Computed values

Q: What does r²SCAN give for Mg2ZnO3 in Cmc21?
A: The energy separation between the two highest valence bands is 0.01 eV.